Computed values

Compound & Method & Result \\
\hline
gas-phase ligand exchange between RhF₆ and Ga(CH₃)₃ to form Rh(CH₃)F₅ and Ga(CH₃)₂F & ωB97X-D3(BJ) & new Ga–F bond length in the second product 1.78 Å; second-product Mayer bond order for the newly created Ga–F bond 0.93; Hirshfeld charge on Ga in the second product 0.59 e \\
GaClF₂ + HCl → GaCl₂F + HF (gas-phase protonolysis) & ωB97X-D3(BJ) & length of the reacting Ga–F bond in the first reactant 1.73 Å; MBO of the reacting Ga–F bond in reactant 1 1.05; Hirshfeld charge of Ga in the first reactant 0.72 e; length of the hydrogen–chlorine bond that reacts in the second reactant 1.28 Å; H-Cl Mayer BO (reacting bond, reactant 2) 0.99 \\